First-principles data

According to PBE+D3(BJ), W2MoS5Se (space group Cm) has an atomic volume of 17.7 Å3/atom.

According to PBE, a Si_As center (next to 3 Ga and 1 In) in In3Ga4P5As2 (space group Cm) (1 in 4) has a calculated largest spacing between adjacent energy levels near the Fermi level of 0.446 eV and a calculated occupied-unoccupied gap of 0.000 eV.